First-principles data

La3Se4 in I-43d, r2SCAN structure | LAK + Boltzmann transport with a constant mean free path (remark: the same calculation in r2SCAN missed its lab check; without dispersion, so weakly bound layers or chains may lie too far apart) | 295 K ordinary Hall coeff. (low field, − for electrons, + for holes): -9.96 ×10⁻¹⁰ m³/C
tetragonal PdCoP in P4/nmm, DFT-r2SCAN optimised crystal structure | LAK + Boltzmann transport with a constant relaxation time (remark: the same calculation in r2SCAN missed its lab check on Hall coefficients for a constant mean free path; the mean Hall coefficient's sign depends on the scattering that is assumed) | ordinary low-field Hall coefficient R$_{H}$ for B ∥ a at 295 K (negative for electrons): 6.15 ×10⁻¹⁰ m³/C | ordinary Hall coefficient R$_{0}$ in the low-field limit (T = 295 K, H ∥ c, negative for electrons): -3.21 ×10⁻¹⁰ m³/C | ordinary R$_{H}$ at 295 K (low-field limit, directional average, negative if electron-like): 3.03 ×10⁻¹⁰ m³/C
rocksalt titanium(IV) carbide in Fm$\bar{3}$m | PBEsol + Boltzmann transport with electron-phonon scattering (remark: the same calculation in r2SCAN missed its lab check on Hall coefficients for a constant mean free path; may not be converged) | 295 K ordinary Hall coeff. (low field, − for electrons, + for holes): 0.408 ×10⁻¹⁰ m³/C | phonon-limited μ$_{H}$(295 K): 3.4 cm² V⁻¹ s⁻¹
AlB2-type YB2 in P6/mmm, r2SCAN structure | r2SCAN + Boltzmann transport with a constant mean free path (remark: this method missed its lab check; the mean Hall coefficient's sign depends on the scattering that is assumed) | ordinary low-field Hall coefficient R$_{H}$ for B ∥ a at 295 K (negative for electrons): 0.946 ×10⁻¹⁰ m³/C | ordinary Hall coefficient R$_{0}$ in the low-field limit (T = 295 K, H ∥ c, negative for electrons): -0.521 ×10⁻¹⁰ m³/C | ordinary R$_{H}$ at 295 K (low-field limit, directional average, negative if electron-like): 0.457 ×10⁻¹⁰ m³/C
L10 PdZn in P4/mmm | r2SCAN + Boltzmann transport with electron-phonon scattering (remark: this method missed its lab check on Hall coefficients for a constant mean free path; so anisotropic that a polycrystal's value can lie far from the mean) | ordinary low-field Hall coefficient R$_{H}$ for B ∥ a at 295 K (negative for electrons): 0.145 ×10⁻¹⁰ m³/C | ordinary Hall coefficient R$_{0}$ in the low-field limit (T = 295 K, H ∥ c, negative for electrons): 1.29 ×10⁻¹⁰ m³/C | ordinary R$_{H}$ at 295 K (low-field limit, directional average, negative if electron-like): 0.527 ×10⁻¹⁰ m³/C | phonon-limited Hall mobility at 295 K from direction-averaged transport coefficients: 14 cm² V⁻¹ s⁻¹
orthorhombic lanthanum ditelluride in Pma2, structure optimized with r2SCAN, axes chosen so that c > a > b | r2SCAN + spin-orbit coupling + Boltzmann transport with a constant relaxation time (remark: the same calculation in r2SCAN missed its lab check on Hall coefficients for a constant mean free path; without dispersion, so weakly bound layers or chains may lie too far apart; its Fermi surface is small, so slight doping could change this greatly; so anisotropic that a polycrystal's value can lie far from the mean) | ordinary low-field Hall coefficient R$_{H}$ for B ∥ a at 295 K (negative for electrons): -567 ×10⁻¹⁰ m³/C | ordinary low-field Hall coefficient R$_{H}$ for B ∥ b at 295 K (negative for electrons): -290 ×10⁻¹⁰ m³/C | ordinary Hall coefficient R$_{0}$ in the low-field limit (T = 295 K, H ∥ c, negative for electrons): 24.7 ×10⁻¹⁰ m³/C | ordinary R$_{H}$ at 295 K (low-field limit, directional average, negative if electron-like): -278 ×10⁻¹⁰ m³/C
orthorhombic PbBa in Cmcm, at the r2SCAN equilibrium geometry, lattice constants ordered c < a < b | HSE06 + Boltzmann transport with a constant mean free path (remark: the same calculation in r2SCAN missed its lab check; a component's sign depends on the scattering that is assumed; so anisotropic that a polycrystal's value can lie far from the mean) | ordinary low-field Hall coefficient R$_{H}$ for B ∥ a at 295 K (negative for electrons): -45.1 ×10⁻¹⁰ m³/C | ordinary low-field Hall coefficient R$_{H}$ for B ∥ b at 295 K (negative for electrons): 11.2 ×10⁻¹⁰ m³/C | ordinary Hall coefficient R$_{0}$ in the low-field limit (T = 295 K, H ∥ c, negative for electrons): -40.2 ×10⁻¹⁰ m³/C | ordinary R$_{H}$ at 295 K (low-field limit, directional average, negative if electron-like): -24.7 ×10⁻¹⁰ m³/C
orthorhombic VNbP in Pnma, structure optimized with r2SCAN, axes chosen so that c > a > b | PBEsol + Boltzmann transport with a constant mean free path (remark: the same calculation in r2SCAN missed its lab check) | ordinary low-field Hall coefficient R$_{H}$ for B ∥ a at 295 K (negative for electrons): -2.87 ×10⁻¹⁰ m³/C | ordinary low-field Hall coefficient R$_{H}$ for B ∥ b at 295 K (negative for electrons): -1.10 ×10⁻¹⁰ m³/C | ordinary Hall coefficient R$_{0}$ in the low-field limit (T = 295 K, H ∥ c, negative for electrons): -1.36 ×10⁻¹⁰ m³/C | ordinary R$_{H}$ at 295 K (low-field limit, directional average, negative if electron-like): -1.78 ×10⁻¹⁰ m³/C
tetragonal Rh$_{2}$YB$_{2}$C in I4/mmm, DFT-r2SCAN optimised crystal structure | r2SCAN + spin-orbit coupling + Boltzmann transport with a constant relaxation time (remark: the same calculation in r2SCAN missed its lab check on Hall coefficients for a constant mean free path) | ordinary low-field Hall coefficient R$_{H}$ for B ∥ a at 295 K (negative for electrons): 2.20 ×10⁻¹⁰ m³/C | ordinary Hall coefficient R$_{0}$ in the low-field limit (T = 295 K, H ∥ c, negative for electrons): 1.65 ×10⁻¹⁰ m³/C | ordinary R$_{H}$ at 295 K (low-field limit, directional average, negative if electron-like): 2.02 ×10⁻¹⁰ m³/C
MoZn7 in Fm-3m, r2SCAN structure | r2SCAN + spin-orbit coupling + Boltzmann transport with a constant relaxation time (remark: the same calculation in r2SCAN missed its lab check on Hall coefficients for a constant mean free path) | 295 K ordinary Hall coeff. (low field, − for electrons, + for holes): -5.98 ×10⁻¹⁰ m³/C
hexagonal Ru$_{3}$LaSi$_{2}$ in P6/mmm, DFT-r2SCAN optimised crystal structure | PBEsol + Boltzmann transport with a constant mean free path (remark: the same calculation in r2SCAN missed its lab check; the mean Hall coefficient's sign depends on the scattering that is assumed; so anisotropic that a polycrystal's value can lie far from the mean) | ordinary low-field Hall coefficient R$_{H}$ for B ∥ a at 295 K (negative for electrons): 1.23 ×10⁻¹⁰ m³/C | ordinary Hall coefficient R$_{0}$ in the low-field limit (T = 295 K, H ∥ c, negative for electrons): -11.9 ×10⁻¹⁰ m³/C | ordinary R$_{H}$ at 295 K (low-field limit, directional average, negative if electron-like): -3.15 ×10⁻¹⁰ m³/C
orthorhombic MoYC$_{2}$ in Pnma, structure optimized with r2SCAN, axes chosen so that c > a > b | HSE06 + Boltzmann transport with a constant relaxation time (remark: the same calculation in r2SCAN missed its lab check on Hall coefficients for a constant mean free path; the mean Hall coefficient's sign depends on the scattering that is assumed) | ordinary low-field Hall coefficient R$_{H}$ for B ∥ a at 295 K (negative for electrons): 4.86 ×10⁻¹⁰ m³/C | ordinary low-field Hall coefficient R$_{H}$ for B ∥ b at 295 K (negative for electrons): -2.63 ×10⁻¹⁰ m³/C | ordinary Hall coefficient R$_{0}$ in the low-field limit (T = 295 K, H ∥ c, negative for electrons): 6.98 ×10⁻¹⁰ m³/C | ordinary R$_{H}$ at 295 K (low-field limit, directional average, negative if electron-like): 3.07 ×10⁻¹⁰ m³/C
Ta2CrB2 in P4/mbm, r2SCAN structure | r2SCAN + Boltzmann transport with a constant mean free path (remark: this method missed its lab check; a component's sign depends on the scattering that is assumed; the bands' parts of the mean Hall coefficient nearly cancel, so unequal scattering could change even its sign) | ordinary low-field Hall coefficient R$_{H}$ for B ∥ a at 295 K (negative for electrons): 0.896 ×10⁻¹⁰ m³/C | ordinary Hall coefficient R$_{0}$ in the low-field limit (T = 295 K, H ∥ c, negative for electrons): -11.1 ×10⁻¹⁰ m³/C | ordinary R$_{H}$ at 295 K (low-field limit, directional average, negative if electron-like): -3.09 ×10⁻¹⁰ m³/C
B11 AgZr in P4/nmm, DFT-r2SCAN optimised crystal structure | LAK + Boltzmann transport with a constant mean free path (remark: the same calculation in r2SCAN missed its lab check; a component's sign depends on the scattering that is assumed) | ordinary low-field Hall coefficient R$_{H}$ for B ∥ a at 295 K (negative for electrons): 1.74 ×10⁻¹⁰ m³/C | ordinary Hall coefficient R$_{0}$ in the low-field limit (T = 295 K, H ∥ c, negative for electrons): -0.449 ×10⁻¹⁰ m³/C | ordinary R$_{H}$ at 295 K (low-field limit, directional average, negative if electron-like): 1.01 ×10⁻¹⁰ m³/C
orthorhombic In$_{2}$IrLa in Cmcm, relaxed using the r2SCAN functional, a the shortest axis and b the longest | r2SCAN + Boltzmann transport with a constant relaxation time (remark: this method missed its lab check on Hall coefficients for a constant mean free path; the mean Hall coefficient's sign depends on the scattering that is assumed) | ordinary low-field Hall coefficient R$_{H}$ for B ∥ a at 295 K (negative for electrons): -2.82 ×10⁻¹⁰ m³/C | ordinary low-field Hall coefficient R$_{H}$ for B ∥ b at 295 K (negative for electrons): 3.36 ×10⁻¹⁰ m³/C | ordinary Hall coefficient R$_{0}$ in the low-field limit (T = 295 K, H ∥ c, negative for electrons): 0.337 ×10⁻¹⁰ m³/C | ordinary R$_{H}$ at 295 K (low-field limit, directional average, negative if electron-like): 0.291 ×10⁻¹⁰ m³/C
tetragonal Ir$_{5}$Mg$_{2}$B$_{2}$As in P4/mbm, DFT-r2SCAN optimised crystal structure | r2SCAN + Boltzmann transport with a constant relaxation time (remark: this method missed its lab check on Hall coefficients for a constant mean free path; may not be converged; so anisotropic that a polycrystal's value can lie far from the mean) | ordinary low-field Hall coefficient R$_{H}$ for B ∥ a at 295 K (negative for electrons): 0.996 ×10⁻¹⁰ m³/C | ordinary Hall coefficient R$_{0}$ in the low-field limit (T = 295 K, H ∥ c, negative for electrons): -5.78 ×10⁻¹⁰ m³/C | ordinary R$_{H}$ at 295 K (low-field limit, directional average, negative if electron-like): -1.26 ×10⁻¹⁰ m³/C
PdSn4 in Ccce, r2SCAN structure, axes c < a < b | r2SCAN + spin-orbit coupling + Boltzmann transport with a constant relaxation time (remark: the same calculation in r2SCAN missed its lab check on Hall coefficients for a constant mean free path; the mean Hall coefficient's sign depends on the scattering that is assumed) | ordinary low-field Hall coefficient R$_{H}$ for B ∥ a at 295 K (negative for electrons): 1.73 ×10⁻¹⁰ m³/C | ordinary low-field Hall coefficient R$_{H}$ for B ∥ b at 295 K (negative for electrons): 2.63 ×10⁻¹⁰ m³/C | ordinary Hall coefficient R$_{0}$ in the low-field limit (T = 295 K, H ∥ c, negative for electrons): 3.32 ×10⁻¹⁰ m³/C | ordinary R$_{H}$ at 295 K (low-field limit, directional average, negative if electron-like): 2.56 ×10⁻¹⁰ m³/C
hexagonal SnAuLa in P6$_{3}$mc, DFT-r2SCAN optimised crystal structure | HSE06 + Boltzmann transport with a constant mean free path (remark: the same calculation in r2SCAN missed its lab check; its Fermi surface is small, so slight doping could change this greatly) | ordinary low-field Hall coefficient R$_{H}$ for B ∥ a at 295 K (negative for electrons): -46.9 ×10⁻¹⁰ m³/C | ordinary Hall coefficient R$_{0}$ in the low-field limit (T = 295 K, H ∥ c, negative for electrons): 158 ×10⁻¹⁰ m³/C | ordinary R$_{H}$ at 295 K (low-field limit, directional average, negative if electron-like): 21.5 ×10⁻¹⁰ m³/C
D024 HfPt3 in P63/mmc, r2SCAN structure | r2SCAN + spin-orbit coupling + Boltzmann transport with a constant relaxation time (remark: the same calculation in r2SCAN missed its lab check on Hall coefficients for a constant mean free path; a component's sign depends on the scattering that is assumed) | ordinary low-field Hall coefficient R$_{H}$ for B ∥ a at 295 K (negative for electrons): 37.2 ×10⁻¹⁰ m³/C | ordinary Hall coefficient R$_{0}$ in the low-field limit (T = 295 K, H ∥ c, negative for electrons): 132 ×10⁻¹⁰ m³/C | ordinary R$_{H}$ at 295 K (low-field limit, directional average, negative if electron-like): 68.9 ×10⁻¹⁰ m³/C
tetragonal Ga$_{3}$Re in P4$_{2}$/mnm, DFT-r2SCAN optimised crystal structure | PBEsol + Boltzmann transport with a constant relaxation time (remark: the same calculation in r2SCAN missed its lab check on Hall coefficients for a constant mean free path) | ordinary low-field Hall coefficient R$_{H}$ for B ∥ a at 295 K (negative for electrons): 7.33 ×10⁻¹⁰ m³/C | ordinary Hall coefficient R$_{0}$ in the low-field limit (T = 295 K, H ∥ c, negative for electrons): -20.4 ×10⁻¹⁰ m³/C | ordinary R$_{H}$ at 295 K (low-field limit, directional average, negative if electron-like): -1.90 ×10⁻¹⁰ m³/C
tetragonal NiLaPO in P4/nmm, DFT-r2SCAN optimised crystal structure | LAK + Boltzmann transport with a constant relaxation time (remark: the same calculation in r2SCAN missed its lab check on Hall coefficients for a constant mean free path; a component's sign depends on the scattering that is assumed; so anisotropic that a polycrystal's value can lie far from the mean; numerically unsure, as it hardly conducts in one direction) | ordinary low-field Hall coefficient R$_{H}$ for B ∥ a at 295 K (negative for electrons): -4.33 ×10⁻¹⁰ m³/C | ordinary Hall coefficient R$_{0}$ in the low-field limit (T = 295 K, H ∥ c, negative for electrons): -1.15 ×10⁻¹⁰ m³/C | ordinary R$_{H}$ at 295 K (low-field limit, directional average, negative if electron-like): -3.27 ×10⁻¹⁰ m³/C
CaPtGe in Pnma, r2SCAN structure, axes b < a < c | LAK + Boltzmann transport with a constant mean free path (remark: the same calculation in r2SCAN missed its lab check; a component's sign depends on the scattering that is assumed) | ordinary low-field Hall coefficient R$_{H}$ for B ∥ a at 295 K (negative for electrons): 4.44 ×10⁻¹⁰ m³/C | ordinary low-field Hall coefficient R$_{H}$ for B ∥ b at 295 K (negative for electrons): -0.102 ×10⁻¹⁰ m³/C | ordinary Hall coefficient R$_{0}$ in the low-field limit (T = 295 K, H ∥ c, negative for electrons): -2.74 ×10⁻¹⁰ m³/C | ordinary R$_{H}$ at 295 K (low-field limit, directional average, negative if electron-like): 0.533 ×10⁻¹⁰ m³/C
monoclinic La$_{4}$B$_{4}$Cl$_{5}$ in C2/m, r2SCAN-optimized geometry with lattice parameters b < c < a | LAK + Boltzmann transport with a constant relaxation time (remark: the same calculation in r2SCAN missed its lab check on Hall coefficients for a constant mean free path; may not be converged; so anisotropic that a polycrystal's value can lie far from the mean; numerically unsure, as it hardly conducts in one direction) | ordinary R$_{H}$ at 295 K (low-field limit, directional average, negative if electron-like): 68.1 ×10⁻¹⁰ m³/C
hexagonal K$_{2}$Cs in P6$_{3}$/mmc, DFT-r2SCAN optimised crystal structure | r2SCAN + Boltzmann transport with a constant relaxation time (remark: this method missed its lab check on Hall coefficients for a constant mean free path) | ordinary low-field Hall coefficient R$_{H}$ for B ∥ a at 295 K (negative for electrons): -9.92 ×10⁻¹⁰ m³/C | ordinary Hall coefficient R$_{0}$ in the low-field limit (T = 295 K, H ∥ c, negative for electrons): -5.10 ×10⁻¹⁰ m³/C | ordinary R$_{H}$ at 295 K (low-field limit, directional average, negative if electron-like): -8.32 ×10⁻¹⁰ m³/C
δ-elemental gallium, DFT-r2SCAN optimised crystal structure | r2SCAN + Boltzmann transport with a constant mean free path (remark: this method missed its lab check; the mean Hall coefficient's sign depends on the scattering that is assumed; the bands' parts of the mean Hall coefficient nearly cancel, so unequal scattering could change even its sign) | ordinary low-field Hall coefficient R$_{H}$ for B ∥ a at 295 K (negative for electrons): -0.347 ×10⁻¹⁰ m³/C | ordinary Hall coefficient R$_{0}$ in the low-field limit (T = 295 K, H ∥ c, negative for electrons): -0.857 ×10⁻¹⁰ m³/C | ordinary R$_{H}$ at 295 K (low-field limit, directional average, negative if electron-like): -0.517 ×10⁻¹⁰ m³/C
orthorhombic SnNi$_{2}$P in Pnma, r2SCAN-optimized geometry with lattice parameters b < c < a | HSE06 + Boltzmann transport with a constant relaxation time (remark: the same calculation in r2SCAN missed its lab check on Hall coefficients for a constant mean free path; so anisotropic that a polycrystal's value can lie far from the mean) | ordinary low-field Hall coefficient R$_{H}$ for B ∥ a at 295 K (negative for electrons): 3.12 ×10⁻¹⁰ m³/C | ordinary low-field Hall coefficient R$_{H}$ for B ∥ b at 295 K (negative for electrons): -0.629 ×10⁻¹⁰ m³/C | ordinary Hall coefficient R$_{0}$ in the low-field limit (T = 295 K, H ∥ c, negative for electrons): 1.53 ×10⁻¹⁰ m³/C | ordinary R$_{H}$ at 295 K (low-field limit, directional average, negative if electron-like): 1.34 ×10⁻¹⁰ m³/C
tetragonal In$_{3}$Ir in P4$_{2}$/mnm, DFT-r2SCAN optimised crystal structure | r2SCAN + Boltzmann transport with a constant mean free path (remark: this method missed its lab check; the mean Hall coefficient's sign depends on the scattering that is assumed; the bands' parts of the mean Hall coefficient nearly cancel, so unequal scattering could change even its sign) | ordinary low-field Hall coefficient R$_{H}$ for B ∥ a at 295 K (negative for electrons): 13.3 ×10⁻¹⁰ m³/C | ordinary Hall coefficient R$_{0}$ in the low-field limit (T = 295 K, H ∥ c, negative for electrons): -20.4 ×10⁻¹⁰ m³/C | ordinary R$_{H}$ at 295 K (low-field limit, directional average, negative if electron-like): 2.04 ×10⁻¹⁰ m³/C
fluorite-type cobalt disilicide, DFT-r2SCAN optimised crystal structure | HSE06 + Boltzmann transport with a constant relaxation time (remark: the same calculation in r2SCAN missed its lab check on Hall coefficients for a constant mean free path) | 295 K ordinary Hall coeff. (low field, − for electrons, + for holes): 2.20 ×10⁻¹⁰ m³/C
orthorhombic Cu$_{5}$Cs$_{2}$Se$_{4}$ in Cmcm, relaxed using the r2SCAN functional, a the shortest axis and b the longest | HSE06 + Boltzmann transport with a constant relaxation time (remark: the same calculation in r2SCAN missed its lab check on Hall coefficients for a constant mean free path; a component's sign depends on the scattering that is assumed; so anisotropic that a polycrystal's value can lie far from the mean; numerically unsure, as it hardly conducts in one direction) | ordinary low-field Hall coefficient R$_{H}$ for B ∥ a at 295 K (negative for electrons): 311 ×10⁻¹⁰ m³/C | ordinary low-field Hall coefficient R$_{H}$ for B ∥ b at 295 K (negative for electrons): 7.21 ×10⁻¹⁰ m³/C | ordinary Hall coefficient R$_{0}$ in the low-field limit (T = 295 K, H ∥ c, negative for electrons): -9.16 ×10⁻¹⁰ m³/C | ordinary R$_{H}$ at 295 K (low-field limit, directional average, negative if electron-like): 103 ×10⁻¹⁰ m³/C
tetragonal Sn$_{3}$PdSr in I4mm, DFT-r2SCAN optimised crystal structure | HSE06 + Boltzmann transport with a constant mean free path (remark: the same calculation in r2SCAN missed its lab check; a component's sign depends on the scattering that is assumed) | ordinary low-field Hall coefficient R$_{H}$ for B ∥ a at 295 K (negative for electrons): -1.15 ×10⁻¹⁰ m³/C | ordinary Hall coefficient R$_{0}$ in the low-field limit (T = 295 K, H ∥ c, negative for electrons): 4.70 ×10⁻¹⁰ m³/C | ordinary R$_{H}$ at 295 K (low-field limit, directional average, negative if electron-like): 0.798 ×10⁻¹⁰ m³/C
orthorhombic NiHfP in Pnma, structure optimized with r2SCAN, axes chosen so that c > a > b | r2SCAN + Boltzmann transport with a constant mean free path (remark: this method missed its lab check; a component's sign depends on the scattering that is assumed; the bands' parts of the mean Hall coefficient nearly cancel, so unequal scattering could change even its sign) | ordinary low-field Hall coefficient R$_{H}$ for B ∥ a at 295 K (negative for electrons): 1.88 ×10⁻¹⁰ m³/C | ordinary low-field Hall coefficient R$_{H}$ for B ∥ b at 295 K (negative for electrons): 0.489 ×10⁻¹⁰ m³/C | ordinary Hall coefficient R$_{0}$ in the low-field limit (T = 295 K, H ∥ c, negative for electrons): 2.98 ×10⁻¹⁰ m³/C | ordinary R$_{H}$ at 295 K (low-field limit, directional average, negative if electron-like): 1.78 ×10⁻¹⁰ m³/C
L12 ZrPt3 in Pm-3m | PBEsol + Boltzmann transport with electron-phonon scattering (remark: the same calculation in r2SCAN missed its lab check on Hall coefficients for a constant mean free path) | 295 K ordinary Hall coeff. (low field, − for electrons, + for holes): 39.4 ×10⁻¹⁰ m³/C | phonon-limited μ$_{H}$(295 K): 390 cm² V⁻¹ s⁻¹